r2SCAN+rVV10 predicts that Ni₂RhSc (P4/mmm) (with the lattice vectors of ScRhPt₂) has a D(E) averaged from about 0.2 eV below to about 0.2 eV above EF of 0.735 states/eV per atom, an avg. Fermi velocity vF of 3.337 10⁵ m/s, a degree of spin polarisation around EF of -50.15 % and a largest local spin magnetic moment μ_spin of 0.618 Bohr magnetons. DFT-PBEsol predicts that ZnPt₃CaSr (R3m) (-0.75% uniaxial deformation along [1-100]) has a D(E) averaged from about 0.2 eV below to about 0.2 eV above EF of 0.289 states/eV per atom, a total energy per atom referenced to zero strain of 0.569 meV per atom and a σ (uniaxial, tension positive) of -1.303 GPa. WC predicts that ZnTiZr₂ (P4₂/mmc) (with the lattice vectors of Zr₂TiAu) has a D(E) averaged from about 0.2 eV below to about 0.2 eV above EF of 1.050 states/eV per atom. DFT-r2SCAN predicts that Sn₂SiGe₃ (Imm2) has a D(E) averaged from about 0.2 eV below to about 0.2 eV above EF of 0.037 states/eV per atom. r2SCAN+SOC gives CuAg₂Mg (I4/mmm) (+2.4% equibiaxial strain in (110)) a D(E) averaged from about 0.2 eV below to about 0.2 eV above EF of 0.287 states/eV per atom, an avg. Fermi velocity vF of 12.59 10⁵ m/s and a ⟨σ∥⟩ (tension positive) of 3.515 GPa. HISS+SOC predicts that SrCaPt2Mg (Imm2) has a D(E) averaged from about 0.2 eV below to about 0.2 eV above EF of 0.332 states/eV per atom. DFT-PBEsol gives V₂Ba₂Se₂OF₂ (I4/mmm) (-0.75% uniaxial deformation along [100]) (remark: not the ground state; doubtful: two programs disagree under PBEsol) a D(E) averaged from about 0.2 eV below to about 0.2 eV above EF of 0.388 states/eV per atom, a degree of spin polarisation around EF of -12.38 %, a largest local spin magnetic moment μ_spin of 1.578 Bohr magnetons, a total energy per atom referenced to zero strain of -25.13 meV per atom and a σ (uniaxial, tension positive) of -2.097 GPa. optB88-vdW gives Sn₂PtCuSr (I-4m2) a D(E) averaged from about 0.2 eV below to about 0.2 eV above EF of 0.476 states/eV per atom. DFT-PBEsol gives Ag2PtCu2Al3 (Cmm2) a D(E) averaged from about 0.2 eV below to about 0.2 eV above EF of 0.300 states/eV per atom, an isotropic shear modulus μ (Hill approximation) of 35.11 GPa, a Hill-averaged Young's modulus of 96.93 GPa, a Poisson's ratio (Hill) of 0.381, a longitudinal sound velocity vl (polycrystalline) of 4.530 km s⁻¹ and a S-wave velocity of the polycrystalline material of 1.989 km s⁻¹. rev-vdW-DF2 gives Rh₂AlSc (Fm-3m) (with the lattice vectors of ScZrRh₂) a D(E) averaged from about 0.2 eV below to about 0.2 eV above EF of 0.295 states/eV per atom and an avg. Fermi velocity vF of 3.691 10⁵ m/s. MS1 gives fluorite-type plumbic oxide a D(E) averaged from about 0.2 eV below to about 0.2 eV above EF of 0.293 states/eV per atom, an avg. Fermi velocity vF of 2.087 10⁵ m/s and an energy per atom referenced to the Pnnm structure of 136.7 meV per atom. BEEF-vdW gives PdSr₃As₄ (Immm) a D(E) averaged from about 0.2 eV below to about 0.2 eV above EF of 0.319 states/eV per atom.